{"formula": "triclinic ordered AgCd0.5Zn1.5GaS4", "sg": "P1", "xc": "DFT-HSE06", "theoretical smallest valence-to-conduction band separation at the same k-point [eV]": 2.67, "theoretical fundamental gap including spin–orbit effects [eV]": 2.66}
{"formula": "orthorhombic TaGaSr4O8", "sg": "Cmmm", "xc": "GW (G₀W₀@r2SCAN)", "theoretical electronic band gap [eV]": 6.0}